formula & symmetry & functional & DOS near E$_F$ (about ±0.2 eV) [states/eV per atom] & isotropically averaged Drude plasma energy [eV] & ω$_p$ (basal plane) [eV] & intraband plasma energy for polarisation parallel to the c axis [eV] & direction-averaged ρλ [10⁻¹⁶ Ω m²] & resistivity–mean free path product in the basal plane [10⁻¹⁶ Ω m²] \\
\hline
TiZn2Sb & P4/mmm & r2SCAN meta-GGA & 0.622 & 5.784 & 5.908 & 5.529 & 9.940 & 9.649 \\